Pd8CuGe2 (Immm), (001) surface, 11.5 Å film; PBEsol; surface energy 1.65 J/m²
IrSiSr (P4/nmm), (100) facet, 12.2 Å thick; HSEsol (remark: doubtful: it includes the strain energy of another functional's geometry); surface energy 1.28 J/m²
C3Ti2Zr2 (C2/m), (001) facet, 5.3 Å thick; r²SCAN+rVV10; surface energy 2.41 J/m²
As3Ga2In3Sb2 (Imm2), (010) facet, 4.3 Å thick; PET-OMAD-S (machine-learned potential); surface energy 0.44 J/m²
Bi2Li3Sm (P-3m1), (11-20) facet, 7.0 Å thick; SevenNet-0 (machine-learned potential); surface energy 0.59 J/m²
Pt2Rh (I41/amd), (001) facet, 5.8 Å thick; LDA (remark: doubtful: it includes the strain energy of another functional's geometry); surface energy 2.79 J/m²
ordered Hf0.25Ti0.75Si (Pmc21), (110) facet, 8.3 Å thick; PBEsol; surface energy 2.46 J/m²
In4SbSe3 (I4/mmm), (100) facet, 11.8 Å thick; PET-MAD-S 1.6 (machine-learned potential); surface energy 0.25 J/m²